Relaxed structures from a DFT study of Ni on Ga's site at the As core of the 90° Shockley partial in GaAs (F-43m)

They can include metastable forms and reference structures, such as a clean host or a free molecule. Learned potentials proposed many of the starting structures, and made any amorphous part.

The defect in the dipole's cell (As288Ga287Ni, charge -1, net moment 2 μB), relaxed in r2SCAN:
576
Lattice="19.6274 -19.6999 0.0151 21.968 19.6999 -0.0305 0 0 16.0337" pbc="T T T"
Ga 22.723 -15.993 0.009
As 15.68 -13.53 0.009
As 22.626 -13.537 0.006
Ga 18.003 -12.708 0.01
As 10.981 -10.25 0.021
As 17.972 -10.248 0.007
Ga 20.295 -9.433 0.003
As 20.334 -6.975 0.002
Ga 8.595 -6.112 0.017
As 29.555 -3.756 0.013
As 8.502 -3.656 0.016
As 22.771 -3.695 -0.002
Ga 3.806 -2.863 0.014
Ga 18.196 -2.868 -0.002
As 18.537 -0.424 -0.001
Ga 1.102 0.417 0.021
As 35.442 2.826 0.003
As 21.144 2.87 -0.005
Ga 23.475 3.706 -0.008
Ga 37.754 3.711 -0.013
Ga 16.642 3.752 -0.002
As 30.601 6.104 0.029
As 16.709 6.187 0.004
As 23.582 6.162 -0.003
Ga 19.002 6.991 -0.003
Ga 25.912 6.976 0.001
Ga 32.938 6.96 -0.001
As 12.131 9.413 -0.014
As 19.02 9.438 0.001
As 25.946 9.438 -0.002
Ga 14.425 10.204 0.031
Ga 21.316 10.265 -0.007
Ga 28.272 10.263 0.01
As 21.276 12.72 -0.012
As 28.245 12.728 -0.006
Ga 16.682 13.46 -0.006
Ga 23.578 13.544 -0.014
As 23.47 16 -0.023
Ga 18.84 16.797 -0.021
Ga 29.525 -6.22 0.055
As 3.444 -0.413 0.076
Ga 7.908 0.402 0.057
Ga 30.585 3.616 0.082
As 14.404 12.641 0.075
Ga 31.862 -3.03 0.211
Ga 13.89 0.62 0.267
As 32.424 -0.636 0.724
Ga 11.645 0.612 1.3
As 34.719 -0.62 1.742
Ga 12.18 -6.046 1.942
As 12.242 -3.565 1.851
As 28.789 -0.475 1.945
Ga 24.332 0.423 1.927
As 10.97 2.932 1.893
Ga 8.706 7.015 1.944
As 16.98 -16.816 2.011
Ga 19.285 -15.984 2.015
As 19.171 -13.532 2.011
As 26.047 -13.504 1.987
Ga 14.471 -12.742 2.015
Ga 21.478 -12.713 2.008
As 14.467 -10.26 2.008
As 21.442 -10.259 2.006
As 28.307 -10.256 1.986
Ga 30.62 -9.513 2.005
Ga 9.817 -9.385 2.029
Ga 16.804 -9.431 2.013
Ga 23.746 -9.433 2.004
As 30.612 -7.089 2.038
As 16.844 -6.963 2.017
As 23.769 -6.981 2.003
As 9.829 -6.893 2.016
Ga 19.184 -6.153 2.007
Ga 26.077 -6.181 1.992
As 5.023 -3.667 2.026
As 19.31 -3.692 2.015
As 26.166 -3.72 1.996
Ga 35.099 -3.041 2.008
Ga 21.649 -2.861 1.997
Ga 28.471 -2.936 2.007
Ga 14.688 -2.806 1.978
As 21.976 -0.411 1.982
Ga 17.504 0.411 2.03
Ga 39.267 0.43 1.971
As 4.238 2.874 1.998
As 17.718 2.869 2.003
As 24.639 2.872 1.985
Ga 34.151 3.574 2.008
Ga 20.021 3.698 2.003
Ga 27.012 3.668 1.994
Ga 6.493 3.757 1.959
Ga 13.213 3.82 1.967
As 27.089 6.139 1.999
As 34.101 6.076 1.994
As 13.271 6.237 2
As 20.127 6.154 2.002
Ga 29.436 6.945 2.039
Ga 15.574 6.983 2.011
Ga 22.435 6.987 2.002
As 15.582 9.417 2.028
As 22.47 9.446 2
As 29.463 9.434 2.014
Ga 17.869 10.239 2.009
Ga 24.785 10.272 2.001
As 17.833 12.686 2.008
As 24.758 12.733 1.995
Ga 20.114 13.522 1.997
Ga 27.076 13.572 2.001
As 20.001 15.977 1.983
Ga 22.279 16.817 1.98
As 21.954 19.274 1.985
Ga 32.893 -6.31 2.123
Ga 7.344 -2.788 2.063
As 15.213 -0.396 2.059
Ga 4.646 0.426 2.064
As 31.707 2.77 2.136
As 32.85 -3.877 2.239
As 7.03 -0.336 2.201
Ga 31.032 0.392 2.452
As 11.756 -0.358 3.632
Ga 11.194 -2.746 3.912
As 38.071 -0.43 3.914
Ga 27.647 0.405 3.899
Ga 35.686 0.411 3.878
Ga 9.859 3.803 3.923
As 9.847 6.233 3.941
As 20.439 -16.823 4.017
Ga 22.732 -15.993 4.02
As 15.676 -13.542 4.014
As 22.62 -13.543 4.013
Ga 18 -12.717 4.014
Ga 24.913 -12.719 4.007
As 10.982 -10.259 4.026
As 17.972 -10.259 4.012
As 24.868 -10.274 4.007
Ga 27.166 -9.477 3.996
Ga 13.306 -9.384 4.004
Ga 20.293 -9.441 4.01
As 20.328 -6.983 4.008
As 27.155 -7.044 4.003
As 13.326 -6.895 3.982
Ga 29.465 -6.337 4.016
Ga 22.642 -6.155 4.005
Ga 15.685 -6.107 4.019
Ga 8.673 -5.997 4.027
As 29.454 -3.92 4.001
As 36.233 -3.771 4.032
As 22.762 -3.699 4.001
As 15.781 -3.64 4.029
As 8.7 -3.49 4.03
Ga 3.781 -2.875 4.018
Ga 25.079 -2.879 3.997
Ga 18.166 -2.849 4.017
As 3.441 -0.421 4.017
As 25.348 -0.423 3.971
Ga 1.123 0.422 3.994
Ga 14.056 0.398 4.046
Ga 20.878 0.419 4.021
As 28.149 2.83 4.023
As 14.286 2.871 3.957
As 21.157 2.871 4.003
As 35.413 2.856 3.995
As 7.574 2.999 3.989
Ga 16.581 3.683 4.002
Ga 23.489 3.702 3.995
Ga 37.751 3.699 3.978
As 16.681 6.137 4.013
As 23.596 6.165 4
Ga 32.94 6.947 4.008
Ga 12.139 7.013 4.004
Ga 18.98 6.96 4.007
Ga 25.926 6.987 4.001
As 12.131 9.436 4.012
As 19.011 9.413 4.009
As 25.969 9.459 4.001
Ga 14.438 10.19 4.04
Ga 21.306 10.25 4.006
Ga 28.3 10.303 4.01
As 21.27 12.706 4.002
As 28.305 12.788 3.999
Ga 16.689 13.477 4.022
Ga 23.57 13.533 3.997
As 23.452 15.987 3.987
Ga 18.845 16.816 3.981
As 18.527 -0.406 4.074
Ga 30.569 3.611 4.131
As 30.596 6.099 4.072
As 14.428 12.619 4.084
Ga 31.665 -3.052 4.243
Ga 8.07 0.61 4.289
As 31.151 -0.643 4.771
Ga 10.309 0.601 5.326
As 28.848 -0.623 5.759
As 34.772 -0.483 5.927
Ga 39.245 0.419 5.928
As 10.941 2.924 5.905
As 16.957 -16.824 6.016
Ga 19.27 -15.996 6.02
As 19.161 -13.54 6.021
As 26.045 -13.502 6.025
Ga 14.508 -12.7 6.019
Ga 21.471 -12.722 6.02
As 21.433 -10.267 6.017
As 28.309 -10.258 6.002
As 14.486 -10.232 6.006
Ga 30.613 -9.485 6.03
Ga 9.817 -9.389 6.03
Ga 16.819 -9.422 6.015
Ga 23.736 -9.443 6.011
As 30.606 -7.058 6.02
As 16.857 -6.963 6.01
As 23.753 -6.994 6.011
As 9.828 -6.898 6.028
Ga 19.193 -6.153 6.014
Ga 26.059 -6.209 6.012
Ga 12.177 -6.049 6.007
As 26.126 -3.759 6.009
As 4.997 -3.697 6.015
As 19.321 -3.697 6.008
As 12.23 -3.562 6.005
Ga 28.426 -3.029 5.99
Ga 35.071 -2.95 6.019
Ga 21.659 -2.867 6.011
Ga 7.304 -2.808 6.013
As 21.992 -0.419 6.017
Ga 24.312 0.435 5.999
As 4.234 2.878 6.013
As 17.697 2.865 6.013
As 24.622 2.882 6.008
Ga 13.232 3.715 5.972
Ga 20.015 3.686 6.005
Ga 26.979 3.697 6.004
Ga 34.231 3.69 6.038
Ga 6.5 3.759 6.018
As 20.123 6.146 6.01
As 13.256 6.162 5.995
As 27.078 6.16 6.014
As 34.154 6.154 6.011
Ga 8.711 7.006 5.963
Ga 15.553 6.958 6.019
Ga 22.434 6.976 6.005
Ga 29.421 6.974 6.049
As 15.573 9.398 6.042
As 22.468 9.434 6.008
As 29.457 9.452 6.022
Ga 17.865 10.219 6.013
Ga 24.782 10.257 6.005
As 17.836 12.665 6.016
As 24.749 12.717 6.001
Ga 20.112 13.527 6.005
Ga 27.064 13.549 5.997
As 20.001 15.986 5.99
Ga 22.283 16.826 5.99
As 21.971 19.286 5.965
Ga 32.898 -6.299 6.095
Ga 14.644 -2.778 6.056
As 6.749 -0.399 6.094
Ga 4.468 0.416 6.055
Ga 17.328 0.419 6.071
As 32.861 -3.862 6.175
As 14.934 -0.329 6.197
As 31.906 2.823 6.151
Ga 32.544 0.437 6.464
As 10.199 -0.385 7.637
Ga 10.815 -2.771 7.912
As 25.511 -0.425 7.939
Ga 27.906 0.407 7.904
Ga 35.923 0.388 7.883
Ga 9.874 3.776 7.925
As 20.43 -16.824 8.027
Ga 22.723 -15.994 8.026
As 15.68 -13.53 8.027
As 22.625 -13.537 8.023
Ga 18.003 -12.708 8.028
Ga 24.908 -12.673 8.016
As 10.981 -10.249 8.038
As 17.972 -10.248 8.025
As 24.882 -10.232 8.016
Ga 13.315 -9.413 8.014
Ga 20.294 -9.433 8.023
Ga 27.188 -9.428 8.009
As 20.331 -6.975 8.024
As 27.202 -6.983 8.012
As 13.356 -6.94 7.99
Ga 22.654 -6.155 8.026
Ga 29.517 -6.213 8.01
Ga 8.595 -6.112 8.034
Ga 15.707 -6.138 8.017
As 36.22 -3.798 8.007
As 8.503 -3.656 8.033
As 15.834 -3.682 8.011
As 22.771 -3.694 8.018
As 29.551 -3.749 8.03
Ga 3.806 -2.863 8.031
Ga 18.196 -2.869 8.017
Ga 25.095 -2.872 8.018
As 18.537 -0.424 8.017
As 38.221 -0.438 7.965
Ga 1.101 0.417 8.038
Ga 20.859 0.42 8.001
As 35.442 2.826 8.021
As 7.63 2.882 7.999
As 21.144 2.87 8.013
As 28.187 2.851 7.985
As 14.359 3.003 8.01
Ga 23.475 3.706 8.011
Ga 37.754 3.711 8.005
Ga 16.642 3.752 8.018
As 30.602 6.105 8.047
As 9.84 6.208 7.963
As 16.709 6.186 8.025
As 23.583 6.162 8.015
Ga 12.136 6.989 7.996
Ga 19.002 6.991 8.016
Ga 25.912 6.976 8.02
Ga 32.938 6.961 8.017
As 12.127 9.417 8.011
As 19.02 9.438 8.023
As 25.947 9.438 8.016
Ga 14.422 10.207 8.043
Ga 21.316 10.264 8.012
Ga 28.272 10.263 8.027
As 21.276 12.72 8.011
As 28.246 12.728 8.011
Ga 16.672 13.459 8.012
Ga 23.578 13.544 8.006
As 23.469 16 7.996
Ga 18.84 16.796 7.997
As 3.444 -0.413 8.094
Ga 7.908 0.402 8.074
Ga 30.586 3.617 8.103
As 14.39 12.643 8.095
Ga 31.859 -3.029 8.237
Ga 13.89 0.621 8.287
As 32.423 -0.634 8.742
Ga 11.644 0.613 9.319
As 34.717 -0.622 9.757
As 12.242 -3.565 9.868
Ga 24.334 0.421 9.95
As 10.97 2.934 9.912
As 16.98 -16.816 10.028
Ga 19.286 -15.984 10.032
As 19.172 -13.532 10.029
As 26.048 -13.501 10.004
Ga 14.471 -12.743 10.033
Ga 21.48 -12.712 10.026
As 14.467 -10.26 10.026
As 21.445 -10.258 10.024
As 28.307 -10.248 10.009
Ga 9.817 -9.386 10.046
Ga 16.804 -9.432 10.031
Ga 23.749 -9.428 10.027
Ga 30.603 -9.446 10.01
As 16.844 -6.963 10.035
As 23.79 -6.98 10.023
As 30.514 -7.027 10.033
As 9.829 -6.894 10.033
Ga 19.184 -6.154 10.029
Ga 12.18 -6.046 9.959
As 5.023 -3.667 10.043
As 19.311 -3.693 10.033
As 26.18 -3.73 10.013
Ga 35.088 -3.046 10.026
Ga 21.651 -2.863 10.02
Ga 14.688 -2.806 9.995
As 28.796 -0.5 9.966
As 21.977 -0.412 10
Ga 17.504 0.411 10.048
Ga 39.266 0.43 9.989
As 4.239 2.875 10.015
As 17.718 2.869 10.021
As 24.639 2.871 10.004
Ga 34.149 3.573 10.026
Ga 20.021 3.698 10.02
Ga 27.012 3.666 10.015
Ga 6.493 3.76 9.976
Ga 13.21 3.828 9.987
As 27.089 6.138 10.018
As 34.1 6.075 10.011
As 13.265 6.247 10.023
As 20.127 6.154 10.021
Ga 8.705 7.026 9.962
Ga 15.569 6.99 10.028
Ga 22.435 6.987 10.02
As 15.571 9.424 10.047
As 22.47 9.446 10.019
As 29.463 9.434 10.031
Ga 17.86 10.241 10.026
Ga 24.784 10.272 10.018
As 17.818 12.688 10.03
As 24.759 12.733 10.013
Ga 20.103 13.522 10.016
Ga 27.077 13.572 10.018
As 19.998 15.976 10.002
Ga 22.278 16.816 9.998
As 21.953 19.274 10.002
Ga 32.818 -6.319 10.128
Ga 26.115 -6.195 10.055
Ga 28.499 -2.977 10.077
Ga 7.344 -2.788 10.08
As 15.213 -0.397 10.077
Ga 4.646 0.427 10.082
Ga 29.436 6.945 10.057
As 7.03 -0.335 10.219
As 31.707 2.766 10.155
As 32.842 -3.883 10.259
Ga 31.029 0.386 10.477
As 11.756 -0.358 11.649
Ga 11.194 -2.746 11.929
As 38.068 -0.431 11.931
Ga 27.652 0.389 11.916
Ga 35.681 0.41 11.894
Ga 9.858 3.811 11.941
As 20.442 -16.82 12.034
Ga 22.735 -15.987 12.037
As 15.676 -13.542 12.031
As 22.627 -13.536 12.03
Ga 18 -12.717 12.031
Ga 24.921 -12.703 12.023
As 10.982 -10.26 12.043
As 17.973 -10.259 12.029
As 24.888 -10.256 12.023
Ga 13.305 -9.385 12.022
Ga 20.295 -9.441 12.027
Ga 27.181 -9.408 12.012
As 20.336 -6.984 12.026
As 27.316 -6.984 12.009
As 13.325 -6.896 11.999
Ga 22.656 -6.161 12.022
Ga 15.684 -6.108 12.037
Ga 8.673 -5.997 12.044
As 29.455 -4.078 12.014
As 36.226 -3.772 12.049
As 22.769 -3.703 12.018
As 15.781 -3.641 12.046
As 8.699 -3.49 12.047
Ga 3.781 -2.875 12.035
Ga 25.091 -2.891 12.012
Ga 18.166 -2.85 12.034
As 3.441 -0.42 12.034
As 25.351 -0.431 11.988
Ga 1.124 0.424 12.011
Ga 20.878 0.418 12.038
As 28.151 2.82 12.041
As 14.285 2.873 11.973
As 21.157 2.871 12.02
As 35.412 2.855 12.012
As 7.575 3.002 12.005
Ga 16.58 3.686 12.018
Ga 23.489 3.701 12.012
Ga 37.75 3.699 11.995
As 16.678 6.141 12.029
As 9.845 6.24 11.957
As 23.596 6.164 12.017
Ga 32.939 6.946 12.025
Ga 12.128 7.048 12.02
Ga 18.977 6.962 12.023
Ga 25.926 6.988 12.018
As 19.006 9.414 12.024
As 12.105 9.474 12.027
As 25.969 9.459 12.018
Ga 21.302 10.25 12.022
Ga 28.3 10.304 12.026
As 21.266 12.706 12.017
As 28.306 12.788 12.016
Ga 16.651 13.475 12.037
Ga 23.567 13.533 12.013
As 23.452 15.987 12.004
Ga 18.839 16.815 11.997
Ni 29.581 -6.399 12.053
As 18.527 -0.406 12.091
Ga 14.055 0.4 12.063
Ga 30.568 3.608 12.148
As 30.596 6.097 12.089
Ga 14.417 10.207 12.056
As 14.38 12.633 12.099
Ga 31.616 -3.093 12.259
Ga 8.07 0.613 12.305
As 31.144 -0.668 12.786
Ga 10.309 0.604 13.343
As 28.844 -0.658 13.77
As 34.769 -0.484 13.944
Ga 39.244 0.419 13.944
As 10.94 2.927 13.921
As 16.958 -16.824 14.032
Ga 19.271 -15.995 14.036
As 19.163 -13.54 14.038
As 26.048 -13.498 14.041
Ga 14.507 -12.702 14.035
Ga 21.473 -12.72 14.035
As 21.437 -10.266 14.033
As 14.485 -10.233 14.022
As 28.313 -10.246 14.012
Ga 9.817 -9.39 14.046
Ga 16.818 -9.423 14.031
Ga 23.742 -9.439 14.021
As 16.858 -6.963 14.026
As 23.783 -6.993 14.023
As 9.828 -6.899 14.045
Ga 19.195 -6.154 14.028
Ga 26.112 -6.227 13.977
Ga 12.176 -6.049 14.024
As 26.137 -3.773 14.025
As 4.997 -3.697 14.031
As 19.322 -3.698 14.024
As 12.23 -3.562 14.022
Ga 28.451 -3.082 13.961
Ga 35.061 -2.952 14.033
Ga 21.661 -2.869 14.022
Ga 7.304 -2.807 14.03
As 21.993 -0.42 14.033
Ga 24.313 0.432 14.011
As 4.235 2.88 14.029
As 17.696 2.865 14.027
As 24.623 2.88 14.024
Ga 13.23 3.722 13.984
Ga 20.014 3.687 14.02
Ga 26.979 3.695 14.017
Ga 6.5 3.763 14.034
As 20.122 6.147 14.025
As 13.251 6.171 14.003
As 27.078 6.158 14.03
As 34.153 6.151 14.027
Ga 8.711 7.02 13.978
Ga 15.549 6.965 14.034
Ga 22.433 6.976 14.021
As 22.467 9.435 14.023
As 29.457 9.451 14.039
Ga 17.858 10.221 14.028
Ga 24.781 10.258 14.021
As 17.826 12.667 14.023
As 24.749 12.717 14.015
Ga 20.104 13.527 14.017
Ga 27.064 13.549 14.013
As 19.999 15.987 14.006
Ga 22.281 16.826 14.006
As 21.971 19.287 13.981
Ga 30.604 -9.427 14.06
As 30.546 -7.007 14.071
Ga 32.849 -6.311 14.134
Ga 14.643 -2.778 14.072
As 6.749 -0.398 14.11
Ga 4.469 0.417 14.071
Ga 17.328 0.42 14.087
Ga 34.229 3.686 14.054
Ga 29.421 6.973 14.065
As 15.565 9.405 14.053
As 32.855 -3.869 14.187
As 14.934 -0.329 14.213
As 31.904 2.815 14.166
Ga 32.536 0.425 14.471
As 10.198 -0.385 15.652
Ga 10.815 -2.771 15.929
Ga 27.906 0.402 15.899
Ga 35.922 0.388 15.898
Ga 9.874 3.777 15.941
As 20.43 -16.824 16.043
Ga 24.909 -12.673 16.032
As 24.883 -10.232 16.031
Ga 13.315 -9.413 16.031
Ga 27.19 -9.428 16.016
As 27.208 -6.984 16.03
As 13.356 -6.94 16.006
Ga 22.658 -6.156 16.024
Ga 15.707 -6.138 16.032
As 36.221 -3.797 16.02
As 15.834 -3.682 16.027
Ga 25.095 -2.873 16.016
As 25.511 -0.427 15.953
As 38.22 -0.437 15.982
Ga 20.859 0.42 16.015
As 28.187 2.849 15.996
As 7.63 2.882 16.014
As 14.359 3.003 16.02
As 9.841 6.209 15.976
Ga 12.138 6.986 16.009
